Relaxed structures from a DFT study of these cases:
- bulk polar (Pca21) HfO2; stress-free
- bulk hcp Ru; stress-free
- a shorted capacitor of polar (Pca21) HfO2 (111) between Ru(0001) electrodes; 6 cation planes thick, hcp Ru strained to fit the film, abrupt single-domain model

They can include metastable forms, forms that only their symmetry keeps from distorting, and reference structures, such as a clean host or a free molecule. Many lattices were held, and may come from another functional. Learned potentials proposed many of the starting structures, and made any amorphous part.

A periodic stack of film and electrode (24 Hf, 47 O and 42 Ru atoms), relaxed in r2SCAN+rVV10 with its third lattice vector free:
113
Lattice="-3.4706 6.1986 0 -7.2375 0 0 1.0285 -1.2929 30.7808" pbc="T T T"
Hf -8.87 3.218 0.125
O -3.493 1.986 0.491
O -8.975 5.41 0.915
O -6.862 2.895 0.957
O -0.609 0.414 1.719
O -4.548 3.743 1.893
O -3.31 -0.014 2.02
O -1.82 3.221 2.237
Hf -3.513 2.028 2.637
Hf -7.258 2.093 2.847
O -5.407 1.209 2.88
Hf -8.61 5.27 2.946
Hf -5.13 5.306 3.04
O -6.915 4.094 3.465
O -1.809 1.232 3.774
O -3.191 5.078 3.856
O -8.045 5.807 4.917
O -6.834 2.099 5.017
O -5.333 5.321 5.183
O -8.992 3.269 5.598
Hf -7.002 4.119 5.669
Hf -3.497 4.255 5.796
Hf -1.456 1.178 5.864
Hf -5.203 1.197 6.011
O -6.945 0.003 6.394
O -5.159 3.269 6.629
O -3.249 1.016 6.766
O -7.573 4.616 7.538
O -8.064 1.743 7.799
O -3.055 4.214 7.931
O -5.36 1.215 8.114
O -5.203 5.382 8.496
Hf -7.04 0.034 8.639
Hf -3.535 0.102 8.731
Hf -4.886 3.285 8.791
Hf -8.63 3.348 8.919
O -3.173 2.097 9.306
O -8.718 5.422 9.648
O -6.684 3.107 9.709
O -0.398 0.564 10.474
O -4.256 3.901 10.67
O -3.064 0.075 10.843
O -8.804 3.332 11.045
O -5.2 1.283 11.46
Hf -3.262 2.138 11.512
Hf -7.012 2.204 11.656
Hf -8.344 5.37 11.756
Hf -4.862 5.437 11.891
O -6.595 4.193 12.283
O -1.53 1.33 12.583
O -2.918 5.306 12.662
O -3.953 2.827 13.241
O -4.173 -0.185 13.631
O -6.597 2.168 13.765
O -5.026 5.485 14.061
O -8.627 3.509 14.267
Hf -6.743 4.256 14.517
Hf -3.249 4.263 14.595
Hf -1.083 1.305 14.67
Hf -4.898 1.363 14.695
O -6.534 0.101 15.221
O -2.972 1.674 15.312
O -5.028 3.375 15.38
Ru -5.914 0.391 17.29
Ru -3.135 1.36 17.35
Ru -1.186 -0.416 17.422
Ru -7.845 2.29 17.388
Ru -5.238 3.187 17.402
Ru -2.578 4.026 17.447
Ru -7.289 4.888 17.362
Ru -2.737 -0.138 19.427
Ru -7.354 0.769 19.425
Ru -4.764 1.631 19.381
Ru -2.138 2.517 19.452
Ru -6.791 3.433 19.452
Ru -4.162 4.297 19.455
Ru -8.796 5.191 19.454
Ru -1.182 -0.414 21.539
Ru -5.808 0.48 21.533
Ru -3.219 1.352 21.526
Ru -7.834 2.243 21.539
Ru -5.229 3.114 21.538
Ru -2.622 4.006 21.546
Ru -7.256 4.897 21.552
Ru -2.71 -0.132 23.668
Ru -7.363 0.755 23.683
Ru -4.753 1.633 23.67
Ru -2.138 2.532 23.692
Ru -6.78 3.395 23.692
Ru -4.161 4.294 23.697
Ru -8.808 5.172 23.686
Ru -1.179 -0.429 25.821
Ru -5.812 0.468 25.77
Ru -3.2 1.351 25.762
Ru -7.854 2.215 25.819
Ru -5.2 3.109 25.797
Ru -2.616 4.01 25.846
Ru -7.234 4.901 25.775
Ru -5.231 -0.929 27.828
Ru -2.699 -0.161 27.803
Ru -7.348 0.693 27.84
Ru -4.712 1.637 27.774
Ru -6.745 3.38 27.776
Ru -2.189 2.511 27.89
Ru -4.231 4.265 27.903
O -6.73 3.135 29.759
O -0.048 0.307 29.904
O -4.576 -0.208 29.964
O -2.241 2.863 30.025
O -4.408 4.01 30.373
Hf -4.124 1.888 30.618
Hf -2.473 4.868 30.617
Hf -6.271 4.895 30.65
